First-principles data

monoclinic As2Se3 (space group C2/m), Ir_{As}, Wyckoff letter i, multiplicity 4, bonded to 6 Se, mean bond length 2.68 Å | r2SCAN+rVV10 | d_NN(Ir–Se) at q = 0 2.48 Å | off-centre displacement of the Ir atom at charge 0 0.18 Å
tetragonal MgZnSe2 (space group P-4m2), Ir_{Zn}, ordered alloy | DD-RSH-CAM | d_NN(Ir–Se) at q = +2 2.37 Å | off-centre displacement of the Ir atom at charge +2 0.16 Å | d_NN(Ir–Se) at q = +1 2.43 Å | off-centre displacement of the Ir atom at charge +1 0.02 Å | d_NN(Ir–Se) at q = 0 2.49 Å | off-centre displacement of the Ir atom at charge 0 0.00 Å